MACE-MPA-0 (machine-learned potential) predicts that HgPb4S5 [R-3m] has a volume of 26 Å³/atom.
EAM (force field) gives ZrCuAl [Imma] (+1.5% uniaxial strain along [010]) a volume of 16 Å³/atom.
MACE-MPA-0 (machine-learned potential) gives BaAuAg [C2/m, #12] a volume of 30 Å³/atom.
r2SCAN+D4 gives CBr4N2S3 [Pna21, #33] (at 1 gigapascals) a volume of 22 Å³/atom.
rMS-RPBEl gives HfPdRuGa [F-43m, #216] a volume of 16 Å³/atom.
BEEF-vdW gives Mg7Zn [P-6m2, #187] (-1% uniaxial deformation along [1-100]) a volume of 22 Å³/atom.
PBEsol predicts that MnFe11Ir4 [Pm-3m, #221] has a volume of 12 Å³/atom.
GAM predicts that Hg5ZnS4Te2 [P3m1, #156] has a volume of 30 Å³/atom.